Simulation summary

| Formula | System | Theory | Remark | log10 of the first-order rate coefficient at the high-pressure limit, in s⁻¹, at 200 °C | log10 of the first-order rate coefficient at the high-pressure limit, in s⁻¹, at 300 °C | log10 of the first-order rate coefficient at the high-pressure limit, in s⁻¹, at 400 °C |
|---|---|---|---|---|---|---|
| gas-phase reaction InH2(vinyl) → InH + C2H4 | - | transition-state theory on r2SCAN-D4//PBE0-D3(BJ) | not checked against measurements | -8.9 | -5.0 | -2.3 |
| gas-phase reaction Lu(OMe)3 → LuH(OMe)2 + HCHO | - | transition-state theory on ωB97M(2)//PBE0-D3(BJ) | not checked against measurements; the saddle lies below the separated products | -9.9 | -5.0 | -1.5 |
| gas-phase reaction Mo(OEt)4 → MoH(OEt)3 + MeCHO | - | transition-state theory on ωB97M-V | not checked against measurements | -0.8 | 1.6 | 3.4 |
| the gas-phase reaction Ti(nBu)(NMe2)3 → TiH(NMe2)3 + C4H8 | C4H8: 1-butene | transition-state theory on CCSD(T)//ωB97M-V | not checked against measurements | -4.0 | -1.0 | 1.0 |
| the gas-phase reaction GaMe2(OEt) → GaMe2(OH) + C2H4 | - | transition-state theory on r2SCAN-D4//PBE0-D3(BJ) | not checked against measurements | -13.8 | -8.9 | -5.5 |
| gas-phase reaction GeH3(NHtBu) → GeH3(NH2) + Me2C=CH2 | - | transition-state theory on ωB97M(2)//PBE0-D3(BJ) | not checked against measurements | -18.3 | -12.8 | -8.9 |
| gas-phase reaction TeH(SMe) → Te + MeSH | - | transition-state theory on r2SCAN-D4//PBE0-D3(BJ) | not checked against measurements; the saddle lies below the separated products; spin-orbit coupling is treated only roughly; the products need a change of spin | 0.3 | 2.6 | 4.1 |
| gas-phase reaction BiH2(OMe) → BiH + MeOH | - | transition-state theory on CCSD(T)//PBE0-D3(BJ) | not checked against measurements; the products need a change of spin | -3.0 | -0.1 | 1.9 |